| formula | symmetry | case | theory | remark | result |
|---|---|---|---|---|---|
| cubic MgO | Fm-3m | substitutional carbon impurity at the oxygen site, spin magnetic moments of 2 and 3 μB in charge states +2 and +1, respectively | DD-r²SCAN | one charge is never the lowest (negative U); the carrier changes its orbital on the way; one vibration describes it poorly; from an extrapolated curve; such barriers missed their lab check, and real ones can be far lower | electron capture barrier from Marcus theory (initial charge state +2) 0.38 eV; classical h⁺ capture barrier (CCD curve crossing, q_initial = +1) 0.16 eV; ΔEb for h⁺ capture (Marcus), initial charge state +1 0.21 eV |
| wurtzite GaN | P63mc | Mg on Ga's site next to a vacancy of Ga, net spin 2 μB at charge 0 and 3 μB at charge -1, in a metastable form at charge 0 | HSE | may be a broken-symmetry spin state; the spin is unsure; the carrier changes its orbital on the way; such barriers missed their lab check, and real ones can be far lower | ΔEb for h⁺ capture (Marcus), initial charge state -1 0.21 eV |
| beta-Si3N4 | - | substitutional boron impurity at the silicon site paired with a nitrogen vacancy defect, N site, CN = 3 (Si), d_avg = 1.73 Å, M = 0 μB (q = 0), 1 μB (q = -1) | DD-r²SCAN | one charge is never the lowest (negative U); such barriers missed their lab check, and real ones can be far lower | electron capture barrier from Marcus theory (initial charge state 0) 0.13 eV |
| monoclinic Ga2O3 | - | substitutional sulfur impurity at the oxygen site paired with a gallium vacancy defect, Ga site with 4 O neighbours at a mean 1.84 Å and O site with 3 Ga neighbours at a mean 1.91 Å, magnetic moment 0 μ_B at q = -1 and 1 μ_B at q = -2, metastable configuration at q = -1 | HISS | the same atoms are lower as another defect; a lower electronic state was found; one charge is never the lowest (negative U); one vibration describes it poorly; from an extrapolated curve; such barriers missed their lab check, and real ones can be far lower | electron capture barrier from Marcus theory (initial charge state -1) 0.09 eV |